Calculations on a Ga atom (neighbours O at 1.89, 1.92 and 2.01 Å; nearest metal Ga at 2.89 Å; 1.85 Å from the defect) with the most spin in its sphere at an O vacancy (charge +1; the missing O was bonded to 2 Ga; nearest metals Ga at 1.9 Å, Ga at 2.9 Å, Ga at 3.1 Å, Ga at 3.4 Å and Ga at 3.5 Å) in Ga2O3 in the amorphous phase with LAK on r2SCAN geometries (remark: not checked against measurements; a learned potential made the glass; the isotropic part lacks core polarization; this form is never the stable one in HSE06) yield a ⁶⁹Ga isotropic HFC constant of 4878 MHz, a principal value of A(⁶⁹Ga) with the smallest magnitude of 4792 MHz, a ⁶⁹Ga HFC tensor principal value of intermediate magnitude of 4797 MHz and a largest-magnitude principal value of the ⁶⁹Ga hyperfine tensor of 5046 MHz.
Calculations on a single Ru adatom on Ta(110) with Pt in a quarter of its top layer with r2SCAN+rVV10 (remark: not checked against measurements; the added element's arrangement is assumed) yield a hopping barrier along the easiest diffusion direction of 1.121 eV and an E_a for exchange with a surface atom of 0.873 eV.
Calculations on a C atom (bonded to 3 F and C; C-F 1.35 Å, C-C 1.52 Å) of intact adsorbed hexafluoroacetylacetone (enol) on adsorbate-free Ru (0001) facet (0.99 nm⁻² coverage) with RPBE ΔSCF on r2SCAN+rVV10 geometries (remark: not checked against measurements) yield a core-level C 1s binding-energy shift (relative to C bonded to 3 F and C in gaseous Hhfac, 1.32, 1.34, 1.35 and 1.54 Å from its heavy neighbours, after adding the adsorbate-free surface's work function) of -2.59 eV.
Calculations on single Co atom on S-deficient freestanding monolayer 1T-PtS2, one S atom removed from the top surface (adatom binding site reached from the lower side) with r2SCAN+rVV10 yield a net Bader charge of Co of 0.85 e, a Hirshfeld moment on Co of 2.31 Bohr magnetons, a total spin moment of the cell of 3 Bohr magnetons, a shortest Co-S distance of 2.19 Å and a shortest Co-Pt distance of 2.50 Å.
With LDA on PBEsol geometries, we obtain for antisite disorder in ZrAl (space group Cmcm) (long-range atomic order 0.75, ordered limit 1, random limit 0) (remark: a cell changed shape, which a film might not allow) a density of states at the Fermi level of 0.75 states/(eV atom) and an energy per atom relative to the perfect crystal of 0.109 eV per atom.
Calculations on the reaction H* + H* → H2(g) (recombinative desorption) at the two atoms of one dimer (Si-H and Si-H) on chlorine-passivated (2×1) reconstruction of the silicon (001) surface, outside the reaction site (slab model with a 2.36 nm² lateral cell) with transition-state theory on HSE06-D3(BJ)//r2SCAN+rVV10 (remark: r2SCAN+rVV10 missed its lab check on barriers) yield a log10 k (k in s⁻¹) at 400 °C of -5.8, a log10 k (k in s⁻¹) at 600 °C of -1.4, a log10 k (k in s⁻¹) at 800 °C of 1.4 and a log10 k (k in s⁻¹) at 1000 °C of 3.3.
Calculations on gaseous Ta(NtBu)Br (name: bromo(tert-butylimido)tantalum) with ωB97M-V//ωB97X-D3(BJ) (remark: a ground state's spin is unsure; spin-contaminated) yield a Ta 6s contribution to the orbital from which the electron is removed in vertical ionisation of 45 %, a Ta 5d contribution to the orbital from which the electron is removed in vertical ionisation of 44 %, a contribution from outside the free atoms' occupied shells to the orbital emptied by vertical ionisation of 5 % and a r_rms of the orbital vacated on vertical ionisation of 1.7 Å.
Calculations on the reaction CH2CH* + O* → CH2C* + OH* on Rh(111) with harmonic transition-state theory on r2SCAN+rVV10//rev-vdW-DF2 (remark: the same calculation in rev-vdW-DF2 missed its lab check on barriers; the slab's lower magnetic state isn't used) yield a log₁₀(k_1/s⁻¹), forward step, per site with θ = 1 for each adsorbed reactant, T = 200 °C of 1.6, a log₁₀(k_1/s⁻¹), forward step, per site with θ = 1 for each adsorbed reactant, T = 300 °C of 3.7, a log₁₀(k_1/s⁻¹), forward step, per site with θ = 1 for each adsorbed reactant, T = 400 °C of 5.2 and a 300 °C reverse rate constant per site at unit coverages, log10(k/s⁻¹) of 1.4.
With HSE06, we obtain for the point defect F_O in zirconia (space group Pca2_1) (4a site, nearest neighbours 3 Zr + 1 O, d_avg = 2.23 Å) (remark: this method missed its lab check on levels) an emission linewidth at room temperature for hole capture by the 0 charge state of 0.65 eV.
Calculations on Ta on Hf's site in monoclinic HfO2 (space group P21/c) (charge -1, spin 1, about C1 symmetry, nucleus: O with 2 Hf at 2.00 to 2.07 Å and 1 Ta at 2.11 Å, 2.11 Å from the atom with the most spin) with HSE06 yield a p-orbital spin population in the atom's PAW sphere of 0.009 electrons.
With PBEsol, we obtain for the band of the symmetric C-H stretch of CH3 bonded to Si (3 modes per cell) at the reacting site after the step O-H* + SiMe3(NMe2) → O-SiMe3* + HNMe2 on hydroxylated MgO(111), with 13.1 bridging OH per nm² (computational cell 0.9 nm² in area) (remark: the product may have lower forms) an avg. bond length (stretching bonds) of 1.105 Å.
With HSE06 on r2SCAN geometries, we obtain for Mg on Ga's site at the extrinsic stacking fault on (0001) in GaN (space group P63mc) (charge -1) (remark: not checked against measurements) a dopant segregation energy at the site closest to the fault plane, taken from the side of the polar fault with the lower dopant energy, negative values meaning segregation is favored of 0.245 eV and a dopant segregation energy at the most favorable site near the fault, taken from the side of the polar fault with the lower dopant energy, negative values meaning segregation is favored of 0.047 eV.
Calculations on the gas-phase dissociative ionization e⁻ + GaF2Br → GaF2⁺ + Br + 2 e⁻ with r2SCAN-D4//ωB97X-D3(BJ) (remark: not checked against measurements) yield a minimum energy thermochemically required for the reaction at 0 K of 12.93 eV.
Calculations on an O atom (bonded to 3 In and 1 Ga; 3.44 Å from the defect) at an O vacancy (charge +2; the missing O was bonded to 2 In and 1 Ga; nearest metals Ga at 2.1 Å, In at 2.4 Å, In at 2.7 Å, Ga at 3.0 Å and Ga at 3.4 Å) in amorphous In-Ga-O with In:Ga = 1:2 with r2SCAN (remark: not checked against measurements; a learned potential made the glass; without the cell's charged background, about 0.2 eV higher per unit of positive charge; with the core hole its sign may differ) yield an O 1s binding energy shift in the initial-state approximation, relative to the O mean in the pristine film of 0.48 eV and a defect-induced initial-state shift in the O 1s binding energy of the same atom of 0.18 eV.
With RPBE on rescaled r2SCAN geometries (VASP), we obtain for Si on Al's site at the antiphase boundary on (111) in scandium trialuminide (space group Pm-3m) (displacement vector 1/2[1-10], relative to its bulk site) (remark: not checked against measurements) a segregation energy at a site with 8 aluminum and 4 scandium neighbours, 1.1 Å from the fault centre of -0.127 eV and a segregation energy at a site with 9 aluminum and 3 scandium neighbours, 1.1 Å from the fault centre of -0.053 eV.
With transition-state theory on rev-vdW-DF2//r2SCAN+rVV10, we obtain for the reaction H* + H* → H2(g) (recombinative desorption) at neighbouring atoms of two dimers in one row (Si-H and Si-H) on otherwise clean Si(001)-2x1, the first atom's dimer partner being one C atom (slab model with a 2.36 nm² lateral cell) (remark: r2SCAN+rVV10 missed its lab check on barriers) a log10 k (k in s⁻¹) at 400 °C of -0.4, a log10 k (k in s⁻¹) at 600 °C of 2.8, a log10 k (k in s⁻¹) at 800 °C of 4.8 and a log10 k (k in s⁻¹) at 1000 °C of 6.1.